First-principles data

DFT (PBEsol) run on tungsten in #229, W-site V at an edge dislocation with b ∥ ⟨100⟩, Burgers vector b = ⟨100⟩, ξ = ⟨011⟩, glide on (011), linear defect density of 1 per 8.9 Å finished: d_NN(V) in the bulk = 2.71 Å, q_Löwdin(V), bulk = 0.33 e